| Formula | Symmetry | System | Theory | Remark | Result |
|---|---|---|---|---|---|
| Ti4C3N | Pm-3m | - | DFT-LDA | - | polycrystalline transverse sound velocity 6.476 km s⁻¹; Debye temperature (elastic) 1006 K |
| WMoSeTe2S | No. 156 | - | HSE06@PBE | - | calculated bandgap 0.94 eV |
| (100)-oriented tungsten digermanide surface | No. 139 | 8.3 Å slab | r2SCAN+rVV10 | doubtful: it includes the strain energy of another functional's geometry | γ_surf 2.33 J/m^2 |
| B6C3SeS2 | - | atomically thin sheet | DFT (PBE) | doubtful | ionization potential 4.80 eV |
| Na2Pb7 | No. 164 | - | DFT (PBE) | - | calculated bandgap 0.00 eV |
| SbAs3 | R3m | - | DFT (PBEsol) | doubtful: it includes the strain energy of another functional's geometry | alloy formation energy referenced to the R-3m phases of antimony and arsenic 13.34 meV/atom |
| Ni2SbTe2 | No. 194 | atomically thin sheet, 2 monolayers | r2SCAN+rVV10 | - | WF 4.86 eV |
| (110)-oriented chalcopyrite CuTlSe2 surface | - | 8.3 Å slab | PBE+D3(BJ) | - | E_vac − E_CBM 4.68 eV |
| TiTaAl6 | No. 65 | Mg_Ti, 1 out of 4 | DFT (PBEsol) | - | substitution energy 2.11 eV |
| MoRuN2 | No. 194 | - | PW91 | doubtful: it includes the strain energy of another functional's geometry | formation enthalpy -0.15 eV atom⁻¹ |
| Li2Cu2SeTe | No. 99 | neutral Vac_Te, 24-atom host supercell, chemical potentials taken from the elemental phases | PET-OMAD-S (machine-learned potential) | - | defect formation energy 2.27 eV |
| copper(II) oxide | - | thin (101)-oriented layer, thickness of about 10 Å, with substitution of the outermost O by S | RPBE+D3 | - | DOS near EF (about ±0.2 eV) 0.493 states/eV per atom |
| Zn3SiSe | No. 156 | atomically thin sheet, 1L nanosheet | r2SCAN+D3(BJ) | - | formation enthalpy 0.09 eV atom⁻¹ |
| Ta5NbW6 | No. 8 | - | PET-OMat-S (machine-learned potential) | - | Voigt–Reuss–Hill shear modulus 70.99 GPa; E_VRH 193.4 GPa; highest Gamma-point phonon wavenumber of the calculated cell 230.6 cm-1; alloy formation enthalpy from the Amm2 parent compounds NbW and TaW -4.355 meV/atom |
| Cs2PtC2 | No. 164 | Au_Pt, 1 out of 6 | SevenNet-0 (machine-learned potential) | - | substitution energy 0.25 eV |
| (11-20)-oriented InGaPSb surface | No. 160 | 8.4 Å slab | MACE-MPA-0 (machine-learned potential) | - | γ_surf 0.26 J/m^2 |